Simulation summary

Q: What does LAK on r2SCAN geometries give for an In atom (bonded to 6 O; 3.08 Å from the defect) at interstitial H (charge +1; as a hydroxyl; nearest metals Ga at 2.4 Å, Zn at 2.5 Å, Zn at 2.7 Å, Zn at 2.8 Å and Ga at 2.9 Å) in InGaZnO<sub>4</sub> in the amorphous phase (remark: such values missed their lab check, which had only other elements; a learned potential made the glass; includes a lasting rearrangement of the glass)?
A: The C_Q(¹¹⁵In) is -76 MHz.